{"compound": "copper magnesium indium sulfide (CuMg2InS4)", "space_group": "I-42m", "system": "at 600 kelvin", "method": "r²SCAN", "third- to second-order force ratio F3/F2 in percent at classical thermal displacements": 30, "four-phonon share of heat-carrying phonon scattering in per cent": 27, "100 × κC/(κP + κC)": 7}
{"compound": "YAgTe2O8", "space_group": "I-4", "system": "at 600 K", "method": "r²SCAN", "third- to second-order force ratio F3/F2 in percent at classical thermal displacements": 23, "four-phonon share of heat-carrying phonon scattering in per cent": 11, "100 × κC/(κP + κC)": 39}
{"compound": "MgGaAlTe3Se", "space_group": "P1", "system": "at 300 kelvin", "method": "r2SCAN+rVV10", "third- to second-order force ratio F3/F2 in percent at classical thermal displacements": 19, "four-phonon share of heat-carrying phonon scattering in per cent": 8, "100 × κC/(κP + κC)": 1}
{"compound": "Ac2O3", "space_group": "P-3m1", "system": "at 300 K", "method": "r²SCAN", "third- to second-order force ratio F3/F2 in percent at classical thermal displacements": 15, "four-phonon share of heat-carrying phonon scattering in per cent": 17, "100 × κC/(κP + κC)": 5}
{"compound": "La2Fe2S5", "space_group": "Cmc21", "system": "at 300 K", "method": "r²SCAN", "third- to second-order force ratio F3/F2 in percent at classical thermal displacements": 19, "four-phonon share of heat-carrying phonon scattering in per cent": 20, "100 × κC/(κP + κC)": 35}
{"compound": "lanthanum molybdenum oxide (La5Mo2O12)", "space_group": "P1", "system": "at 300 kelvin", "method": "r2SCAN+U", "third- to second-order force ratio F3/F2 in percent at classical thermal displacements": 17, "four-phonon share of heat-carrying phonon scattering in per cent": 4, "100 × κC/(κP + κC)": 10}
{"compound": "gallium iridium sulfide (GaIrS3)", "space_group": "P21/m", "system": "at 600 kelvin", "method": "r2SCAN+rVV10", "third- to second-order force ratio F3/F2 in percent at classical thermal displacements": 21, "four-phonon share of heat-carrying phonon scattering in per cent": 12, "100 × κC/(κP + κC)": 2}
{"compound": "magnesium scandium chromium sulfide (MgScCrS4)", "space_group": "Imma", "system": "at 600 kelvin", "method": "r²SCAN", "third- to second-order force ratio F3/F2 in percent at classical thermal displacements": 25, "four-phonon share of heat-carrying phonon scattering in per cent": 12, "100 × κC/(κP + κC)": 6}
{"compound": "AsTe", "space_group": "P-1", "system": "at 300 kelvin", "method": "r2SCAN+rVV10", "third- to second-order force ratio F3/F2 in percent at classical thermal displacements": 20, "four-phonon share of heat-carrying phonon scattering in per cent": 19, "100 × κC/(κP + κC)": 6}
{"compound": "half-Heusler HfCoBi", "space_group": "F-43m", "system": "at 600 kelvin", "method": "r²SCAN", "third- to second-order force ratio F3/F2 in percent at classical thermal displacements": 17, "four-phonon share of heat-carrying phonon scattering in per cent": 8, "100 × κC/(κP + κC)": 1}
{"compound": "apatite-type Ba2La3Si3O12F", "system": "at 300 kelvin", "method": "r²SCAN", "third- to second-order force ratio F3/F2 in percent at classical thermal displacements": 14, "four-phonon share of heat-carrying phonon scattering in per cent": 7, "100 × κC/(κP + κC)": 16}
{"compound": "half-Heusler YPtSb", "system": "at 600 kelvin", "method": "r²SCAN", "third- to second-order force ratio F3/F2 in percent at classical thermal displacements": 22, "four-phonon share of heat-carrying phonon scattering in per cent": 12, "100 × κC/(κP + κC)": 3}